DFT results

Compound & Space group & Method & Magnetic moment per atom [μB per atom] \\
\hline
HfPbSe3 & Pnma & r2SCAN+rVV10 & 0.00 \\
CaO4RbV & P21/m & r²SCAN & 0.00 \\
Ge2S6Si & Ibam & r2SCAN+rVV10 & 0.00 \\
As4Ba2La2Ni & Pm & r²SCAN & 0.02 \\